Within r2SCAN, RuFeMnAs (space group F4̄3m, no. 216) (remark: metallic, and in good metals electrons carry most of the heat) is found to have a K/G of 2.60, a longitudinal sound velocity vL of 5.34 km/s, a shear sound velocity of 2.69 km/s, a Debye-averaged speed of sound of 3.02 km/s, a Debye temp. of 384 K and a κph,min of 1.1 W m-1 K-1.
Within r²SCAN+rVV10, Sc₂Br₂Cl (space group C2/m, no. 12) is found to have an electron DOS effective mass of 3.8 m_0, an effective density of states in the conduction band at 300 K of 1.9e+20 per cm³, an energy separation to the next conduction band of 0.06 eV, a hole effective mass of 5.8 m_0, a mdh* of 3.9 m_0 and an effective valence band density of states (300 K) of 2e+20 per cm³.
LuO₂H₂Cl (space group P2₁/m, no. 11) was studied in r²SCAN+rVV10, where its mdh* equals 2.4 m_0, its effective valence band density of states (300 K) equals 9.2e+19 per cm³ and its valence-band separation Ev1 − Ev2 equals 0.13 eV.
GaPt₉V₂ (space group P4/mmm, no. 123) was studied in r2SCAN, where its number of 3d electrons per vanadium atom in filled states equals 3.7, its centre of gravity of the occupied V 3d states with respect to the Fermi energy equals -2.46 eV, its number of 5d electrons per platinum atom in filled states equals 8.9, its centre of gravity of the occupied Pt 5d states with respect to the Fermi energy equals -3.83 eV, its number of 4s electrons per gallium atom in filled states equals 1.3 and its centre of gravity of the occupied Ga 4s states with respect to the Fermi energy equals -7.12 eV.